First-principles data

Calculations on the lithium–scandium complex (Li_i–Sc_Ga) in GaN (charge +1, atom: N with 1 Li at 1.90 Å, 3 Ga at 1.98 to 2.00 Å and 1 Sc at 2.08 Å, 1.9 Å from the defect) with r²SCAN yield a ground-state partial charge on nitrogen from Bader analysis of -1.72 e and a defect-induced change in the Bader charge on nitrogen of -0.11 e. With HSE06, we obtain for a Ga vacancy near the amorphous SiO2/amorphous InGaZnO4 interface (distance from interface 1 into the amorphous InGaZnO4: 2.6 Å) (remark: one site in one model; the glass itself may hold the carrier; the defect moves or rebonds away from this site; includes a wider rearrangement of the stack; an unsure charge correction; this method missed its lab check) a thermodynamic charge-state transition energy (+3/+2) measured from the valence band top of amorphous InGaZnO4 of 0.56 eV. Calculations on the phosphorus–magnesium complex (PC–MgSi) in 4H-CSi (on the quasi-cubic site of C and the quasi-cubic site of Si, net spin 2 μB at charge +1 and 1 μB at charge 0) with HSE06 (remark: the spin is unsure; such barriers missed their lab check, and real ones can be far lower) yield a Marcus activation energy for hole capture by the defect in charge state 0 of 0.00 eV. Calculations on the band of the Si-O stretch of OH bonded to Si (mixed with the symmetric N-C stretch of CH3 bonded to N; the higher in wavenumber of 2 such; one mode per cell) at the reacting site before the step O-Mo(NMe2)3* → O-MoH(NMe2)2* + MeN=CH2 (earlier: Mo(NMe2)4 binds at O-H and loses NMe2 as HNMe2) on SiO2(101) (α-cristobalite, 4.9 single silanols/nm²) (supercell cross-section 1.6 nm²) with r2SCAN+rVV10 (remark: not checked against measurements) yield an absolute IR intensity A per cell (E-field perpendicular to the surface) of 120 km/mol. With RPBE//rev-vdW-DF2, we obtain for SiH3Cl* → SiH3* + Cl* on the Si-terminated TaSi2(10-12) surface with 3.9 N(CH3)2/nm² preadsorbed (cell cross-section 1.53 nm^2) (remark: a pose with a barely broken bond is lower; an adsorbed state may be short-lived; the layer rearranges into a higher form than its reference, and a lower one may exist; the reactant is unbound in this method, so this means little) a reaction barrier measured from the adsorbed reactant of 2.00 eV. With RPBE//rev-vdW-DF2, we obtain for the reaction Al(N(CH3)2)3* + Ni(tmeda)Cl2* → Al(N(CH3)2)3Cl* + Ni(tmeda)Cl* on Al-terminated NiAl(100) (tmeda: tetramethylethylenediamine) (remark: this method puts whole depositions too far uphill) a ΔE of reaction with adsorbates at infinite separation of 0.15 eV. Calculations on the magnesium–carbon complex (MgAl–CN) in AlN (charge -1, spin 1/2, about C3v symmetry, nucleus: Al with 3 N at 1.89 to 1.92 Å and 1 C at 1.91 Å, 1.91 Å from the atom with the most spin, mean of 3 alike) with DD-PBE0 on HSE06 geometries (remark: the isotropic part lacks core polarization) yield a ²⁷Al isotropic hyperfine coupling constant of -28.9 MHz and an axial part b of the aluminum-27 hyperfine interaction (A∥ = A_iso + 2b) of 1.88 MHz. With r²SCAN, we obtain for interstitial H next to interstitial H in ZnTe (F-43m) (charge 0, nearly D2d symmetry, local vibrational mode: the 2nd highest of 4, mainly a rattling of the whole H2 molecule, 2-fold degenerate) a mode kinetic energy fraction on the second of the defect's two H atoms of 0.51 and a fractional contribution of one of the defect's two hydrogen atoms to the kinetic energy of the mode of 0.49. With r2SCAN+rVV10, we obtain for the etch step F2(g) → 2 F (each on 1 Si), with the surface's N-Si and N-Si and N-Si parted (F2 breaking its F-F bond) on bare β-Si3N4(10-10) (1.32 nm² cell) a pre-reaction highest occupied energy level of the slab with respect to vacuum of -5.13 eV, a vacuum-referenced lowest unoccupied eigenvalue of the slab prior to the step of -3.27 eV and a change in surface-normal dipole per cell with products adsorbed vs. the pre-reaction surface (outward positive) of 0.04 e Å. With HSE06 on r2SCAN+rVV10 geometries, we obtain for an unsupported 6-cation-layer (010) slab cleaved from ferroelectric o-ZrO2 (Pca21) (polar axis along c, 2 H2O adsorbed on each surface per 27 Å² cell) (remark: the same calculation in r2SCAN+rVV10 missed its lab check; the bare film is only metastable) a reaction energy per H2O taken up by the bare film (negative if exothermic) of -1.507 eV. With PBEsol on HSE06 geometries, we obtain for Fe on C's site in C (Fd-3m) (charge +1, spin 1/2, about D2d symmetry, nucleus: C with 4 C at 1.51 to 1.55 Å, 2.56 Å from the atom with the most spin, mean of 8 alike) (remark: not a gapped ground state in this method) a ¹³C isotropic hyperfine parameter a_iso of 5.75 MHz, a dipolar ¹³C hyperfine coupling constant T (A∥ = a_iso + 2T) of 1.26 MHz and a N↑ − N↓ in the atom's Voronoi cell of 0.006 electrons. Calculations on an extra Ir atom in organosilicate glass (SiCOH) with CH2 as a quarter of its bridges (mean over the most stable site of each cell) with r²SCAN (remark: not checked against measurements; the glass is a bond-switching model; an electronic state is unsure; inside a band) yield a trap level Et − Ev (3+/2+) of -1.00 eV and a trap level Et − Ev (2+/+) of -0.80 eV. With PBEsol (partly with r2SCAN force constants) + T-matrix and Boltzmann transport, we obtain for nickel at the gallium position (NiGa) in monoclinic Ga2O3 (Ga_oct site, q = +1, 1×10²⁰ defects cm⁻³, T = 300 K, RTA without phonon-electron scattering) (remark: the same calculation in r2SCAN missed its lab check on dopants that give free carriers; the defect's scattering is probably a little low; the change in the bonds probably reaches beyond the atoms calculated) a phonon frequency at 50% thermal conductivity accumulation of 2.1 THz and a phonon mean free path at 50% cumulative thermal conductivity of 78 nm. Calculations on the nitrogen–nitrogen complex (NO–NO) in rhombohedral perovskite AlLaO3 (charge +1, C1 symmetry, local vibrational mode: the only one found about its light atoms, mainly a stretch of N-N) with r²SCAN yield a fractional contribution of one of the defect's two nitrogen atoms to the kinetic energy of the mode of 0.51, a mode kinetic energy fraction on the second of the defect's two N atoms of 0.47, a modal KE fraction (Al neighbour, 1.85 Å from defect N) of 0.02 and an inclination to the c axis of the motion of one atom of the defect's nitrogen pair of 35 degrees. With r2SCAN+rVV10, we obtain for (Sc, W):HfO2, antipolar orthorhombic Pbca, Sc/(all cations) = 6.25%, W/(all cations) = 3.12% (0 GPa, Hf29Sc2WO64 quasirandom supercell, single configuration) (remark: not checked against measurements) a shortest edge length of the pseudo-cubic unit cell of 4.982 Å, an intermediate edge length of the pseudocubic cell of 5.042 Å and a largest of the three pseudocubic cell lengths of 5.212 Å. With r²SCAN, we obtain for As substituting for Si at the Σ9 (221)[1-10] symmetric tilt grain boundary in diamond-cubic Si (substituting on the most compressed Si site, charge 0, one solute atom per 1.33 nm²) (remark: not checked against measurements; a carrier is delocalized, so it depends on the cell's size) a segregation energy relative to a substitutional site in bulk Si (negative = favorable segregation) of -0.18 eV. With r2SCAN molecular dynamics, we obtain for the recoil ejection of HfF from the surface of hydroxylated monoclinic HfO2(001), with 7.6 bridging OH per nm², then modified (added HF: 5.7 per nm²) (outward normal recoil of the entire HfF group, E = 13.02 eV (5 Hf-O + 1 Hf-F bonds to the substrate, Hf depth 1.93 Å from the topmost atom), 1.06 nm² lateral cell, 0 K, 1 trajectory) (remark: may be off, as the trajectory didn't conserve energy well) a potential energy change at 200.8 fs of 9.48 eV, a potential energy change at 263.8 fs of 9.59 eV, a potential energy change at 347.6 fs of 8.79 eV, a potential energy change at 435.7 fs of 9.59 eV and a potential energy change at 515.44 fs of 9.97 eV. With ωB97M-V with measured sublimation enthalpies, we obtain for tungsten deposition via W(CH3)6(g) + 3 H2(g) → W(s) + 6 CH4(g) (remark: this method missed its lab check) an enthalpy change of the reaction at 298 K of -7.62 eV. With RPBE//rev-vdW-DF2, we obtain for the reaction Ru(EtCp)2* → Ru(EtCp)* + (EtCp)* on Ru(0001) precovered with 7.5 CO per nm² (1.59 nm² cell) (remark: DFT didn't follow the whole path; the reactant is unbound in this method, so this means little) a reaction barrier measured from the adsorbed reactant of 1.52 eV. Calculations on Ge_B at the B core of the 90° Shockley partial dislocation in AsB (F-43m, no. 216) (Burgers vector 1/6⟨112⟩, line along ⟨110⟩, glide plane (111), core structure: glide set, with the double-period reconstruction, one defect per 13.5 Å of line) with r²SCAN yield a nearest-neighbor distance of Ge at the dislocation core, charge state +1 of 2.06 Å, a Löwdin charge on Ge at the dislocation core in charge state +1 of 0.24 e, a distance r from the core center, most stable site, charge state +1 of 0.7 Å and a ΔV/V (Voronoi) of its most favorable site in the clean core (q = +1) of -6.4 %. With PBEsol, we obtain for antipolar orthorhombic (Pbca) HfO2 with Ba on 6.25% of the cation sites and compensating vacancies on 3.12% of the O sites (clamped to the polar phase's (001) plane at -2% biaxial strain, in its own lowest orientation, one quasi-random Hf30Ba2O62 cell) (remark: not checked against measurements) a calculated band gap (counting any defect levels) of 4.03 eV. With RPBE on rescaled r2SCAN geometries, we obtain for a free-standing [100] nanowire (d = 0.63 nm) of SiTa2 (I4/mcm, no. 140) (Ta8Si4 per period, 12 atoms in total) (remark: not checked against measurements) an energy ΔE above the bulk crystalline phase (T = 0 K) of 1.630 eV/atom and an excess energy per unit nominal surface area at 0 K of 2.52 J m⁻². Calculations on an O atom (neighbours Ga at 1.83 Å (which has 4 O), Ga at 1.97 Å (5 O), In at 2.16 Å (5 O); 3.82 Å from the defect) at an O vacancy (charge 0; the missing O was bonded to 1 Ga and 2 Zn; nearest metals Zn at 1.5 Å, Ga at 1.7 Å, Zn at 1.9 Å, Ga at 3.2 Å and In at 3.6 Å) in amorphous InGaZnO_x (In/Ga/Zn molar ratio 1/4/1) with r²SCAN (remark: such values missed their lab check; a learned potential made the glass; includes a lasting rearrangement of the glass) yield an oxygen-17 quadrupolar coupling C_Q of 4.33 MHz and an asymmetry ηQ of the quadrupole coupling tensor of 0.41. Calculations on gaseous CdC13H31NP2Se2, the monomer of Cd2(C12H28NP2Se2)2(Me)2 (C12H28NP2Se2 has SMILES CC(C)P(=[Se])(N=P([Se-])(C(C)C)C(C)C)C(C)C) (from the P-1 polymorph, 1 formula unit per primitive cell) with rev-vdW-DF2 yield an electric dipole moment of 5.56 D. With DD-RSH-CAM, we obtain for Sr on Nb's site in B-Nb2O5 (C2/c) a shortest Sr–O bond length, q = +3 of 2.32 Å, a displacement of Sr from the lattice site in charge state +3 of 0.35 Å, a shortest Sr–O bond length, q = +1 of 2.33 Å, a displacement of Sr from the lattice site in charge state +1 of 0.42 Å, a shortest Sr–O bond length, q = 0 of 2.32 Å and a displacement of Sr from the lattice site in charge state 0 of 0.33 Å. With ωB97M-V//r2SCAN+rVV10, we obtain for MoF6 adsorbed on fluorinated anatase TiO2(101), with 5.2 terminal F and 5.2 bridging F per nm² (adsorbed without dissociation, 0.86/nm²) (remark: not checked against measurements) an energy of adsorption, negative when adsorption is favorable of -0.29 eV. Calculations on gaseous Ni(SiHCl2)Cl with ωB97M-V//ωB97X-D3(BJ) yield a spin multiplicity M of the ground electronic state of 1. Calculations on a molybdenum interstitial (Mo_i) in cubic BN (neutral charge state) with r²SCAN yield an on-site IFC of Mo (softest axis) of 66.9 eV/Å², an intermediate principal on-site spring constant k_mid of molybdenum of 69.7 eV/Å² and a largest eigenvalue of the on-site force-constant matrix of Mo of 77.5 eV/Å². With B2GP-PLYP-D3(BJ)//ωB97X-D3(BJ), we obtain for the gas-phase dissociation La(NH2)(NMe2)2 → La(NH2)(NMe2) + NMe2 (remark: not checked against measurements) a bond cleavage energy at 0 K of 3.50 eV. With HSE06, we obtain for titanium at the hafnium position (TiHf) in hafnon (HfO4Si) (charge -1, spin 1/2, about D2d symmetry, nucleus: O with 1 Si at 1.63 Å and 2 Hf at 2.11 to 2.25 Å, 4.35 Å from the atom with the most spin, mean of 8 alike) a ¹⁷O principal hyperfine coupling constant (smallest in magnitude) of -0.15 MHz, an oxygen-17 hyperfine interaction tensor eigenvalue with the middle absolute value of -0.16 MHz, a ¹⁷O principal hyperfine coupling constant (largest in magnitude) of -0.64 MHz and a core-polarization contribution to the ¹⁷O isotropic hyperfine coupling constant of 0.02 MHz. Calculations on silicon-doped cubic BN (space group F-43m), 3.12% N-site substitution, 2.7×10²¹ cm⁻³ (neutral dopants in a periodic supercell, lattice constants fixed at the undoped r2SCAN values, 3m site symmetry, without SOC) with r²SCAN (remark: not checked against measurements; another form is close in energy, and other methods may prefer it) yield a calculated mean energy of the second-lowest minority-spin Si p level in the gap (above the valence band edge) of 2.87 eV, a calculated bottom of the second-lowest minority-spin Si p level in the gap (above the valence band edge) of 2.60 eV, a calculated top of the second-lowest minority-spin Si p level in the gap (above the valence band edge) of 3.09 eV, a filling of the second-lowest minority-spin Si p level in the gap of 0.0 % and a share on Si of the second-lowest minority-spin Si p level in the gap of 27 %. With r2SCAN molecular dynamics, we obtain for the recoil ejection of O from the surface of fluorinated bixbyite In2O3(111), with 10.1 F per nm² (O atom 2.36 Å below the topmost atom, with 4 O-In bonds to the surface, 8.522 eV recoil along the outward surface normal, 1.78 nm² cell, 0 K, single trajectory) a sphere-integrated magnetic moment on the O after 66.39 fs of 1.49 μB and a sphere-integrated magnetic moment on the O after 84.39 fs of 1.55 μB.